Q: What does r²SCAN+rVV10 give for F$_2$ adsorbed on a clean amorphous InGaZnO$_4$ surface (molecular adsorption, coverage 0.86 nm⁻²) (remark: one small patch, and a learned potential made the glass; at best metastable, as a reacted form is lower in r2SCAN+rVV10)?
A: The shortest nonbonded distance from adsorbate F to surface Ga is 2.54 Å and the largest change in F-F bond length on adsorption is 0.016 Å.